First-principles data

orthorhombic Ta2O5(010) surface (Pmmn, No. 59), 6.5 Å film by vdW-DF-C09 (remark: doubtful: it includes the strain energy of another functional's geometry) -> surface energy 1.05 J/m2
orthorhombic FeSb2(001) surface (Pnnm, No. 58), 4.7 Å film by PBEsol (remark: doubtful) -> surface energy 1.12 J/m2
monoclinic ordered Hf0.5Ti0.5Si(010) surface (P21/m, No. 11), 5.6 Å film by WC (remark: doubtful: it includes the strain energy of another functional's geometry) -> surface energy 2.05 J/m2
Cu3Sn (P63/mmc), (0001) surface, 6.5 Å film by PET-OMat-S (machine-learned potential) -> surface energy 0.97 J/m2
orthorhombic IrSi(001) surface, 12.5 Å film by PBEsol -> surface energy 2.49 J/m2
rock-salt SnTe(001) surface, 12.6 Å film by WC (remark: doubtful: it includes the strain energy of another functional's geometry) -> surface energy 0.24 J/m2
orthorhombic NbMo2(100) surface (Fmmm, No. 69), 7.9 Å film by r2SCAN (remark: doubtful: it includes the strain energy of another functional's geometry) -> surface energy 3.27 J/m2
GaAl2Sb3 (Imm2), (100) surface, 4.4 Å film by PBEsol -> surface energy 0.52 J/m2
MnP-type NiSi(001) surface, 13.8 Å film by MACE-MPA-0 (machine-learned potential) -> surface energy 1.89 J/m2
thortveitite-type Y2Si2O7(110) surface, 10.7 Å film by r2SCAN+rVV10 -> surface energy 1.27 J/m2
Fe3CoB2 (Fmm2), (110) surface, 5.4 Å film by PBE -> surface energy 2.66 J/m2
2H-GaSb(11-20) surface, 12.9 Å film by PBE (remark: doubtful: it includes the strain energy of another functional's geometry) -> surface energy 0.41 J/m2